Task: estimate the r2SCAN+U result for monoclinic LiCo₃Ge₂O₈ (space group C2/c).
Answer: volume 10.0 Å³/atom

Task: estimate the HSE06 result for orthorhombic CsNb₂Cl₇ (space group Fdd2).
Answer: calculated band gap 1.75 eV

Q: What does HSE06 give for orthorhombic RhTaO₄ (space group Cmmm)?
A: The calculated least direct gap is 1.21 eV.

Q: What does PBE give for Ni3O2(PO4) (space group P-3m1)?
A: The density is 5.16 g/cm³, the energy above competing phases is 146 meV/atom, the cohesive energy is 4.77 eV/atom and the states at Fermi level is 0.45 per eV per atom.

Task: estimate the PBE result for tetragonal La₂MnGaO₆ (space group I4/m).
Answer: energy of formation -2.59 eV/atom

Q: What does r2SCAN give for Li2CdGeS4 (space group Pmn21)?
A: The density is 3.18 g/cm³, the energy above competing phases is -11 meV/atom and the cohesive energy is 3.49 eV/atom.

Q: What does r2SCAN give for Rb2FeO3 (space group Cmcm)?
A: The largest atomic moment is 2.88 μB, the magnetisation is 0.00 T and the lead of parallel spins over the best other order is -149 meV per magnetic atom.

Q: What does HSE06 give for tetragonal TlHg₂GaTe₄ (space group I4̄2m)?
A: The calculated band gap is 0.00 eV.

Task: estimate the r2SCAN result for orthorhombic K₂FeAs₂ (space group Ibam).
Answer: volume 28.9 Å³/atom

Task: estimate the r2SCAN result for cubic CaPb₃ (space group Pm3̄m).
Answer: density 9.25 g/cm³, energy above competing phases -72 meV/atom and states at Fermi level 0.24 per eV per atom

Q: What does r2SCAN give for orthorhombic lithium metaborate (space group P2₁2₁2₁)?
A: The bulk modulus is 40 GPa.

Task: estimate the r2SCAN result for monoclinic K₃Cl₇ (space group C2/m).
Answer: energy of formation -1.39 eV/atom

Q: What does r2SCAN give for hexagonal Ca₂NI (space group P6₃/mmc)?
A: The net moment is 0.00 μB/atom.

Task: estimate the r2SCAN result for cubic CsCuH₂ (space group Fd3̄m).
Answer: density 5.08 g/cm³, energy above competing phases 48 meV/atom and cohesive energy 2.43 eV/atom

Task: estimate the r2SCAN+rVV10 result for RbF (space group Pm-3m).
Answer: net moment 0.00 μB/atom

Q: What does r2SCAN give for rhombohedral BaCaTi₂O₆ (space group R3m)?
A: The density is 4.97 g/cm³, the energy above competing phases is 50 meV/atom and the cohesive energy is 6.43 eV/atom.